DFT results

HSE06 gives As-for-Si substitution at the rough interface of SiO2 with (001)-oriented Si (1.69×10¹⁴ cm⁻²) (remark: another sort of site lies lower; a nearly equal site gives another shift; includes band bending; an idealized interface; this method failed its lab check) a potential step from the dopant (rise of SiO2's bands against Si's) of -0.39 eV.